Simulation summary

According to PBEsol, Sn₂SrBa₂O₇ (I4/mmm) (external pressure of 10 GPa) has a mean electron effective mass of 0.38 m_e. According to PBEsol, CaRb₂H₄ (I4/mmm) has a mean electron effective mass of 0.75 m_e. At the HSE06 level, ordered Li₄Sn₀.₅Ge₀.₅O₄ (Amm2) shows a mean electron effective mass of 0.59 m_e. According to r2SCAN, TlLiZnS2 (I-4m2) has a mean electron effective mass of 0.29 m_e. According to r2SCAN, SnIn₂SrO₆ (R-3) ((0001) biaxial strain, ε_∥ = +1%, ε_⊥ = 0) has a mean electron effective mass of 0.33 m_e. According to r2SCAN, V2WO8 (Cmm2) (+0.5% biaxial strain in the (001) plane) has a mean electron effective mass of 0.84 m_e. According to GLLB-SC, CSe2 (Pa-3) (at 1.5 GPa) has a mean electron effective mass of 1.76 m_e. At the HSE06+D3(BJ) level, C₆HF₅O (Cc) (under uniaxial strain of -1% in the [100] direction) shows a mean electron effective mass of 0.64 m_e. According to r2SCAN, ordered CuBS₁.₅Se₀.₅ (C2) (42% unlike-species pairs, C2 ordering) has a mean electron effective mass of 0.44 m_e. According to PBEsol, LiSeAsS (Cm) (+0.5% biaxial strain in the (100) plane) has a mean electron effective mass of 0.09 m_e. At the AK13 level, CH₄N₂Te (P2₁2₁2) (external pressure of 0.5 GPa) shows a mean electron effective mass of 2.35 m_e. According to WC, ordered Cs₀.₅K₀.₅CaAs (P4mm) has a mean electron effective mass of 0.22 m_e. At the MVS level, SiC (carborundum) (P3m1) shows a mean electron effective mass of 0.35 m_e. Experimentally, SiC (α, P63mc) has an electron mass of 0.6 m_e (averaged effective mass). According to r2SCAN, Hg₂Zn₃MgTe₆ (C2) (-1.6% equibiaxial strain in (001)) has a mean electron effective mass of 0.10 m_e. According to PBEsol, Na₂Ge₄O₉ (Pca2₁) has a mean electron effective mass of 0.37 m_e. At the HSE06+D3 level, BI₃ (triiodoborane) (P6₃/m) (external pressure of 6 GPa) shows a mean electron effective mass of 0.72 m_e. According to MS2, Sn₂BiScPb₂O₉ (Cmmm) has a mean electron effective mass of 0.40 m_e. According to PBEsol, RbAgC2 (P42/mmc) has a mean electron effective mass of 0.39 m_e. At the rSCAN level, BiAlO₃ (P-3m1) shows a mean electron effective mass of 0.40 m_e. According to r2SCAN, ordered Sc₀.₅Ga₀.₅N (Cm) (remark: doubtful) has a mean electron effective mass of 0.34 m_e. According to GLLB-SC, MgCd₅SSe₅ (P3m1) has a mean electron effective mass of 0.13 m_e. At the r2SCAN+D4 level, C6Al2Cl10N2S4 (P-1) (at 0.5 GPa) (remark: doubtful) shows a mean electron effective mass of 1.96 m_e. According to LDA, C₄H₆N₄O₃S₂ (P-1) (-1.5% equibiaxial strain in (100)) (remark: doubtful) has a mean electron effective mass of 3.51 m_e. According to r2SCAN, Cd2TeSO8 (P-4m2) (at 0.5 GPa) (remark: doubtful: the cell may not be fully relaxed) has a mean electron effective mass of 0.51 m_e.